Computed values

TiV3Al2C2 (space group P3m1), (11-20) surface, 5.8 Å film by DFT-PBEsol -> mean distance to the nearest neighbour 2.123 Å, distance between the film's outermost nuclei 4.476 Å, shortest distance between two atoms 1.894 Å
Sc<sub>2</sub>Pb (10-10) (space group P6<sub>3</sub>/mmc, no. 194), 13.3 Å film by DFT-PBE -> mean distance to the nearest neighbour 3.010 Å, distance between the film's outermost nuclei 11.94 Å, shortest distance between two atoms 2.958 Å
Ga2PAs (space group R3m), (11-20) surface, 7.8 Å film by DFT (LDA) -> mean distance to the nearest neighbour 2.347 Å, distance between the film's outermost nuclei 6.503 Å, shortest distance between two atoms 2.299 Å
Re<sub>3</sub>Ir (100) (space group I4/mmm, no. 139), 7.7 Å film by DFT-PBEsol -> mean distance to the nearest neighbour 2.591 Å, distance between the film's outermost nuclei 5.624 Å, shortest distance between two atoms 2.568 Å
In2GaSb3 (space group I-4m2), (100) surface, 9.2 Å film by DFT-PBE -> mean distance to the nearest neighbour 2.773 Å, distance between the film's outermost nuclei 7.545 Å, shortest distance between two atoms 2.677 Å
Zn<sub>2</sub>SSe (11-20) (space group P3m1, no. 156), 7.9 Å film by DFT-PBE -> mean distance to the nearest neighbour 2.336 Å, distance between the film's outermost nuclei 6.474 Å, shortest distance between two atoms 2.269 Å
Co<sub>2</sub>CuAl (001) (space group C2/c, no. 15), 4.1 Å film by DFT-PBEsol -> mean distance to the nearest neighbour 2.396 Å, distance between the film's outermost nuclei 2.447 Å, shortest distance between two atoms 2.299 Å
potassium bismuth sulfide (110) (space group P4/mmm, no. 123), 17.8 Å film by DFT-PBEsol -> mean distance to the nearest neighbour 2.738 Å, distance between the film's outermost nuclei 17.94 Å, shortest distance between two atoms 2.548 Å
ruthenium (0001), 17.2 Å film by DFT-PBE -> mean distance to the nearest neighbour 2.628 Å, distance between the film's outermost nuclei 14.90 Å, shortest distance between two atoms 2.596 Å
orthorhombic Ti<sub>3</sub>Sn (001), 9.5 Å film by DFT-PBE -> mean distance to the nearest neighbour 2.789 Å, distance between the film's outermost nuclei 7.689 Å, shortest distance between two atoms 2.754 Å
hafnium carbide, (001)-oriented slab, about 14 Å thick, with Nb for the outermost Hf by DFT-PBEsol -> mean distance to the nearest neighbour 2.194 Å, height between the outermost atoms 11.41 Å, distance from a replaced site to the nearest atom of the rest of the film 2.037 Å
gamma-molybdenum monocarbide (11-20), 5.8 Å film by DFT-PBE -> mean distance to the nearest neighbour 2.091 Å, distance between the film's outermost nuclei 4.157 Å, shortest distance between two atoms 2.029 Å
niobium (110), 14.0 Å film by DFT-PBE -> mean distance to the nearest neighbour 2.802 Å, distance between the film's outermost nuclei 11.49 Å, shortest distance between two atoms 2.778 Å
TiSSe (space group P6<sub>3</sub>mc, no. 186), 2D form, 3 layers by PBE+D3(BJ) -> mean distance to the nearest neighbour 2.452 Å, height between the outermost atoms 14.76 Å, mean spacing of the layers 5.880 Å
NbWCN (010) (space group Cm, no. 8), 5.8 Å film by DFT (LDA) -> mean distance to the nearest neighbour 2.067 Å, distance between the film's outermost nuclei 4.280 Å, shortest distance between two atoms 1.983 Å
InAl4P3As2 (space group R3m), (11-20) surface, 8.0 Å film by DFT-PBE -> mean distance to the nearest neighbour 2.394 Å, distance between the film's outermost nuclei 6.873 Å, shortest distance between two atoms 2.335 Å
hexagonal tungsten disilicide (0001), 4.4 Å film by DFT-PBEsol -> mean distance to the nearest neighbour 2.530 Å, distance between the film's outermost nuclei 2.405 Å, shortest distance between two atoms 2.530 Å
MgZnO<sub>2</sub> (11-20) (space group R-3m, no. 166), 4.6 Å film by DFT-PBE -> mean distance to the nearest neighbour 2.070 Å, distance between the film's outermost nuclei 2.949 Å, shortest distance between two atoms 2.027 Å
Zn<sub>2</sub>Al<sub>3</sub> (001) (space group C2/m, no. 12), 11.9 Å film by DFT-PBEsol -> mean distance to the nearest neighbour 2.737 Å, distance between the film's outermost nuclei 10.73 Å, shortest distance between two atoms 2.730 Å
HfTaS2Se2 (space group Pm), sheet, 1 layer by PBE+D3(BJ) -> mean distance to the nearest neighbour 2.532 Å, height between the outermost atoms 3.156 Å, lattice constant a 3.517 Å, lattice constant b 6.119 Å
vanadium disilicide (001) (space group Fddd, no. 70), 12.5 Å film by DFT (LDA) -> mean distance to the nearest neighbour 2.429 Å, distance between the film's outermost nuclei 10.54 Å, shortest distance between two atoms 2.376 Å
ScAlN<sub>2</sub> (10-10) (space group R-3m, no. 166), 4.4 Å film by DFT-PBEsol -> mean distance to the nearest neighbour 1.931 Å, distance between the film's outermost nuclei 3.943 Å, shortest distance between two atoms 1.775 Å
RuCoAl<sub>4</sub> (11-20) (space group R-3m, no. 166), 6.1 Å film by DFT-PBEsol -> mean distance to the nearest neighbour 2.413 Å, distance between the film's outermost nuclei 4.260 Å, shortest distance between two atoms 2.366 Å
La2Cu2Cd (space group Cmmm), (100) surface, 6.5 Å film by DFT-PBE -> mean distance to the nearest neighbour 2.800 Å, distance between the film's outermost nuclei 4.236 Å, shortest distance between two atoms 2.600 Å